{"formula": "InFeRbF6", "sg": "Imma, no. 74", "xc": "PBE+U", "maximum local spin moment [μ_B]": 3.780}
{"formula": "CoCrSr2O6", "sg": "P4/mmm, no. 123", "xc": "PBEsol", "calculated E_g [eV]": 0.00}
{"formula": "CuCdS2", "sg": "R3m, no. 160", "xc": "MACE-MPA-0 (machine-learned potential)", "bulk modulus K [GPa]": 59}
{"formula": "V3Ta3B8", "sg": "Cm, no. 8", "case": "under biaxial strain of -1.2% in the (001) plane", "xc": "PBEsol", "N(E) within ~0.4 eV of E_F [states/eV per atom]": 0.343, "strain-induced change in total energy [meV/atom]": 5.675, "mean in-plane stress (negative in compression) [GPa]": -8.093}
{"formula": "YNbO4", "sg": "P21/c", "xc": "r2SCAN", "minimum first-shell distance around Y [angstrom]": 2.212, "longest Y bond length in the first coordination shell [angstrom]": 2.346}
{"formula": "Zn3CdTe4", "sg": "Cm, no. 8", "case": "under biaxial strain of -2.25% in the (001) plane", "xc": "WC", "calculated minimum direct band gap [eV]": 1.010}
{"formula": "PdPtTe2S2", "sg": "Pm, no. 6", "case": "under biaxial strain of -0.8% in the (001) plane", "xc": "optB88-vdW", "volume [A^3/atom]": 22.3}
{"formula": "PtMnTe2", "sg": "Pmma, no. 51", "case": "[100] axis strained by +2%, remaining dimensions unchanged", "xc": "HSE06", "total magnetic moment per atom [μB/atom]": 1.03}
{"formula": "Pt6GeSi2", "sg": "P-62m, no. 189", "case": "-3% axial strain in the [11-20] direction", "xc": "PET-OMat-S (machine-learned potential)", "volume [A^3/atom]": 15.3}
{"formula": "vanadium(IV) sulfide", "case": "two-dimensional structure", "xc": "PBEsol", "nearest-neighbor distance averaged over all atoms [angstrom]": 2.339, "thickness between the outermost atoms [angstrom]": 2.974, "lattice parameter along the a axis [angstrom]": 3.129, "⟨d⟩ from the V site to its 6 NNs [angstrom]": 2.339}
{"formula": "WO2", "case": "sheet", "xc": "optB88-vdW", "E_vac − E_CBM [eV]": 5.42}
{"formula": "Fe6GaSn", "sg": "P-6m2", "case": "spins ferromagnetic", "xc": "PBEsol", "ΔH_f [eV/atom]": -0.05}